First-principles data

Within r²SCAN, Pca2₁ HfO2:N (3.12% anion-site substitution, 1.56% of O sites vacant for charge compensation) (constrained to polar-phase (001) (ε_biaxial = -2%), own most stable orientation, Hf32O61N2 per cell) (remark: not checked against measurements) is found to have a smallest pseudocubic lattice constant of 4.931 angstrom, an intermediate axis length of the pseudocubic unit cell of 5.138 angstrom and a largest pseudocubic lattice parameter of 5.266 angstrom.